Computed values

Compound & Symmetry & System & Method & Remark & Result \\
\hline
perovskite Ti$_{3}$AlC & - & Mg$_{\mathrm{Al}}$ center, 1 out of 8 & r2SCAN+SOC & - & substitution energy E$_{sub}$ 1.18 eV \\
Sn3Pt2S10 & C2/m & - & rVV10 & - & V/N 22.3 A^3/atom \\
Ga4Al5InP4Sb6 & Cm & - & PET-OMat-S (machine-learned potential) & - & isotropic aggregate V$_{P}$ 4.646 km/s; polycrystalline shear wave velocity 2.619 km/s; Debye temperature from elastic constants 290.4 K \\
W$_{5}$AlN$_{6}$ & #156 & W$_{\mathrm{Al}}^{×}$ center, 48-atom host supercell, chemical potentials taken from the elemental phases & r²SCAN & doubtful & E$_{f}$ 2.74 eV \\
ScNi$_{7}$ & #187 & Zn$_{\mathrm{Ni}}$ center (site 3 of 3), 1 out of 21 & r²SCAN & - & average DOS within approximately ±0.4 eV of the Fermi level 1.012 states/eV per atom; spin polarisation in the vicinity of the Fermi level -62.91 %; net μ$_{spin}$ per cell 8.536 μ_B; largest on-site spin moment 0.720 μ_B \\
H$_{2}$MgHgO$_{2}$F$_{2}$ & #6 & - & r2SCAN-L & - & hole effective mass (harmonic mean over directions) 2.214 mₑ \\
MgTl$_{2}$CoF$_{6}$ & #225 & Pb$_{\mathrm{Tl}}$ center, 1 out of 6 & GGA-PBEsol & - & substitution energy E$_{sub}$ 0.02 eV \\
Y$_{10}$Ga$_{3}$As$_{3}$ & #189 & Ga$_{\mathrm{Y}}^{×}$ center (8-fold site), 32-atom host supercell, chemical potentials taken from the elemental phases & LDA & doubtful: it includes the strain energy of another functional's geometry & E$_{f}$ 1.04 eV \\
CrPt$_{6}$Sb & #123 & Cr$_{\mathrm{Sb}}^{×}$ center, 32-atom host supercell, chemical potentials taken from the elemental phases & GGA-PBEsol & - & E$_{f}$ -0.28 eV \\
SnGeTe2 & R3m & sheet, 1 layer & HSE12s & - & calculated E$_{g}$ 0.66 eV \\
HgZnSeTe & #156 & - & HISS & - & calculated minimum direct band gap 0.419 eV \\
Pb$_{2}$Sn$_{2}$S$_{3}$Se & #166 & - & SOGGA & doubtful: the k-points may have missed a band edge, or a crossing of bands & calculated largest gap near E$_{F}$ 0.202 eV; calculated gap between the highest occupied and lowest unoccupied levels 0.202 eV \\
In4HgSe3 & Pmn21 & (010) surface, 8.0 Å film & HSE & - & calculated minimum direct band gap 0.834 eV \\
Au$_{2}$PdSn & #119 & - & MACE-MPA-0 (machine-learned potential) & - & bulk elastic modulus 109 GPa \\
grossite (monocalcium dialuminate) & - & Hf$_{\mathrm{Ca}}$ center, 1 out of 4 & r2SCAN+SOC & doubtful: the moment doesn't fit the electron count, so bands are partly filled on this k-mesh & net μ$_{spin}$ per cell 0.866 μ_B; largest on-site spin moment 0.633 μ_B; maximum magnitude of the site-projected orbital moment 0.013 μ_B \\
WSi$_{4}$C$_{5}$ & #160 & - & r²SCAN & - & lattice parameter a 3.090 Å; c-axis lattice parameter 39.38 Å \\